Computed values

Formula	Symmetry	Method	Remark	Energy of mixing from Ti5C2N3 and Ti5Si2N3 in the Immm structure [meV/atom]
Ti₅SiCN₃	Imm2, #44	HSE06	doubtful: the cell and its end members may not have kept one structure	195.2